Calculated properties

1. RhZn$_{2}$Ga (P6$_{3}$/mmc), (0001) facet, slab thickness = 11.9 Å: PBEsol workfunction 4.28 eV
2. MoVSe$_{2}$Te$_{2}$ (Pm), 2D sheet, 3-layer-thick film: optB86b-vdW (remark: doubtful) workfunction 5.55 eV
3. Pd3Ag (Pm-3m), (111) surface, 4.5 Å film: vdW-DF-cx workfunction 5.19 eV
4. silicon carbide (Amm2), (010) facet, slab thickness = 9.4 Å: HISS workfunction 4.56 eV; vs measured: SiC (hexagonal, P63mc): work function 4.4 eV (300 K)
5. rhodium diantimonide (P2$_{1}$/c), (001) facet, slab thickness = 9.0 Å: LDA workfunction 4.79 eV
6. Au$_{2}$Sb (P6$_{3}$/mmc), (11-20) facet, slab thickness = 8.3 Å: PBEsol workfunction 4.72 eV
7. SrPd$_{2}$Si$_{2}$, (100) surface slab, film thickness ~8 Å: HSE06 workfunction 3.77 eV
8. GaSb, (100) film, about 14 Å thick: PBEsol workfunction 4.34 eV
9. TiPd$_{4}$Al$_{3}$ (R-3m), (11-20) facet, slab thickness = 6.5 Å: r2SCAN workfunction 4.60 eV
10. Hf$_{2}$Ni$_{2}$Au (P4/mbm), (100) facet, slab thickness = 6.9 Å: MS-PBEl workfunction 3.64 eV
11. SrCu$_{3}$ (P6$_{3}$/mmc), (11-20) facet, slab thickness = 10.4 Å: HSE06 workfunction 3.10 eV
12. Nb2IrPdSi2 (Pmc21), (010) surface, 14.6 Å film: r²SCAN+D3(BJ)-ATM workfunction 4.47 eV